Computed values

DFT (r2SCAN) gives a (11-20)-oriented surface of β-Si3N4 in #176 an ionization energy of 5.22 eV.

DFT (r2SCAN) gives the (10-10) surface of AlSi2C2N in P63mc an ionization energy of 4.91 eV.